DFT results

According to PBEsol-1/2 on O 2p and S 3p, CaZnOS (space group P63mc) (shells: O 2p S 3p) has an energy gap from PBEsol-1/2 with corrected oxygen 2p and sulfur 3p states of 4.15 eV. As measured, CaZnOS (P63mc) has a band gap of 3.7 eV (hexagonal).